r²SCAN predicts that an O atom (bonded to 2 In and 1 Ga; 3.01 Å from the defect) at an O vacancy (charge 0; the missing O was bonded to 2 In and 1 Ga; nearest metals Ga at 1.6 Å, In at 1.8 Å, In at 2.4 Å, Ga at 3.4 Å and In at 3.6 Å) in amorphous InGaZnO4 of low density (4.75 g/cm³) (remark: such values missed their lab check; a learned potential made the glass) has a ¹⁷O C_Q of 4.77 MHz and an asymmetry parameter of the nuclear quadrupole interaction of 0.73.
HSE06 on r2SCAN geometries gives an O atom (bonded to 1 In, 1 Ga and 1 Zn; to 1 In, 2 Ga and 1 Zn without the defect; 2.72 Å from the defect) at an O vacancy (charge +2; the missing O was bonded to 1 In and 2 Ga; nearest metals Ga at 2.0 Å, In at 2.4 Å, Ga at 2.6 Å, Zn at 2.6 Å and In at 3.2 Å) in amorphous In-Ga-Zn oxide (In:Ga:Zn = 1:2:1) (remark: such values missed their lab check; a learned potential made the glass; includes a lasting rearrangement of the glass) a ¹⁷O C_Q of 5.47 MHz.